Simulation summary

| Compound | Case | Theory | Remark | Result |
|---|---|---|---|---|
| clean Mo(110) | reaction Al(iBu)3 → C12H26Al* + H* (by C-H scission; Al(iBu)3 = triisobutylaluminium), 1.54 nm² supercell, gas pressure 10 Pa | transition-state theory on r²SCAN+rVV10 | this method missed its lab check on sticking probabilities; a lower path may exist; assumes that the H is carried off; with estimated vibrations | lg(r<sub>net</sub> / s⁻¹) per site, competing pathways excluded, T = 150 °C 4.3; lg(r<sub>net</sub> / s⁻¹) per site, competing pathways excluded, T = 250 °C 4.2; lg(r<sub>net</sub> / s⁻¹) per site, competing pathways excluded, T = 350 °C 4.2; lg(r<sub>net</sub> / s⁻¹) per site, competing pathways excluded, T = 450 °C 4.1 |
| the reaction CCH2CH2CCCHCHC* → CCH2CH2C* + CCHCHC* on Ru(0001) | - | harmonic transition-state theory on optB88-vdW//rev-vdW-DF2 | the same calculation in rev-vdW-DF2 missed its lab check on barriers | base-10 logarithm of the forward reaction rate constant in s⁻¹ at 200 °C 5.8; base-10 logarithm of the forward reaction rate constant in s⁻¹ at 300 °C 7.1; base-10 logarithm of the forward reaction rate constant in s⁻¹ at 400 °C 8.1; lg(k<sub>rev</sub>/s⁻¹) at 300 °C, site-normalised, unit coverages 2.8 |
| gaseous BiBr3⁺ | doublet, cation of: bismuth tribromide | ωB97X-D3(BJ) | - | harmonic wave number ν̃ of vibration 1 of 6 in order of increasing energy 65 cm⁻¹; harmonic wave number ν̃ of vibration 2 of 6 in order of increasing energy 75 cm⁻¹; harmonic wave number ν̃ of vibration 3 of 6 in order of increasing energy 144 cm⁻¹; harmonic wave number ν̃ of vibration 4 of 6 in order of increasing energy 174 cm⁻¹; harmonic wave number ν̃ of vibration 5 of 6 in order of increasing energy 245 cm⁻¹; harmonic wave number ν̃ of vibration 6 of 6 in order of increasing energy 273 cm⁻¹ |
| AB-type thermal ALD of IrSi (A = Ir(acac)3, B = SiH<sub>2</sub>I<sub>2</sub>) on Si-terminated IrSi(011) (cell axes b < a < c) | doses: 10 Pa for 2 s then 100 Pa for 10 s, with 5 s purges, acac: acetylacetonate | a mean-field microkinetic model on RPBE//rev-vdW-DF2 (worse than guessing on published processes) | this model missed its lab check; growth from the precursor alone may be false; the model has no sink for the precursor's carbon, so any that stays limits growth; some by-products' volatility is assumed; no growth of IrSi; that may be false, as this functional puts deposition too far uphill; not yet steady | net growth per cycle (GPC) of Ir at 100 °C 0.00 atoms/nm²; net growth per cycle (GPC) of Si at 100 °C 0.012 atoms/nm²; net growth per cycle (GPC) of Ir at 200 °C 0.00 atoms/nm²; net growth per cycle (GPC) of Si at 200 °C 0.013 atoms/nm² |